1. Nb2NiAs in P21/m: r²SCAN rigidity modulus 94 GPa, elastic modulus 246 GPa
2. Gd-Cd-Sn compound GdCdSn in P63/mmc: r²SCAN rigidity modulus 36 GPa, elastic modulus 91 GPa
3. SrCo2B2 (strontium cobalt boride) in I4/mmm: r²SCAN rigidity modulus 75 GPa, elastic modulus 184 GPa
4. Ge1 Se1 Y2 in R-3m: r²SCAN rigidity modulus 47 GPa, elastic modulus 115 GPa
5. Sb1 Sn3 Te2 in Pnma: r²SCAN rigidity modulus 21 GPa, elastic modulus 54 GPa
6. inverse spinel Zn2SnO4 in Imma: r2SCAN+rVV10 rigidity modulus 65 GPa, elastic modulus 173 GPa
7. N2 S1 Th2 in P-3m1: r²SCAN rigidity modulus 66 GPa, elastic modulus 169 GPa
8. AuSi in Cmcm: r²SCAN rigidity modulus 30 GPa, elastic modulus 81 GPa
9. Na3Ba2Si2 in Cmmm: r²SCAN rigidity modulus 10 GPa, elastic modulus 25 GPa
10. Cu2 Hg1 S4 Si1 in Pmn21: r2SCAN+rVV10 rigidity modulus 30 GPa, elastic modulus 80 GPa
11. GeSe in Cmcm: r2SCAN+D4 rigidity modulus 17 GPa, elastic modulus 43 GPa
12. Hf2Ta2C3 (hafnium tantalum carbide) in C2/m: r²SCAN rigidity modulus 157 GPa, elastic modulus 384 GPa
13. Ho6ErS8 (holmium erbium sulfide) in Fm-3m: r²SCAN rigidity modulus 57 GPa, elastic modulus 142 GPa
14. As2 Ga2 O7 Sr1 in R32: r²SCAN rigidity modulus 22 GPa, elastic modulus 59 GPa
15. AgC3N4H2 in Pna21: r²SCAN rigidity modulus 7 GPa, elastic modulus 19 GPa
16. Sr2RhO4 (strontium rhodium oxide) in I41/acd: r²SCAN rigidity modulus 58 GPa, elastic modulus 153 GPa
17. ordered Zr0.5Ti2.5N2 in C2/m: r²SCAN rigidity modulus 120.3 GPa, elastic modulus 304 GPa
18. La-Rh compound La7Rh5 in C2/m: r²SCAN rigidity modulus 17 GPa, elastic modulus 46 GPa
19. Er3Ni2Ga4 in P-6: r²SCAN rigidity modulus 46 GPa, elastic modulus 119 GPa
20. Ag2 Ge1 Se1 Te2 in Cc: r²SCAN rigidity modulus 13 GPa, elastic modulus 33 GPa
21. Pd-In compound PdIn2 in Fm-3m: r²SCAN rigidity modulus 27 GPa, elastic modulus 73 GPa
22. PtVO4 (platinum vanadium oxide) in I41md: r2SCAN+U rigidity modulus 107 GPa, elastic modulus 283 GPa
23. Tc-Ni compound Tc7Ni9 in I4/mmm: r²SCAN rigidity modulus 107 GPa, elastic modulus 282 GPa
24. Sr-Rh-Cu compound Sr2Rh2Cu15 in R-3m: r²SCAN rigidity modulus 50 GPa, elastic modulus 129 GPa